Computed values

We ran ωB97X-D3(BJ) on the gas-phase reaction Zr(N(CH3)2)4 + HI → Zr(N(CH3)2)3I + HN(CH3)2 and found that its Zr-I distance (new bond in the first product) is 2.75 Å, its Zr-I Mayer bond order (new bond in the first product) is 0.97, its Hirshfeld charge on the Zr in the first product is 0.57 e, its H-N distance (new bond in the second product) is 1.01 Å and its H-N Mayer bond order (new bond in the second product) is 0.98.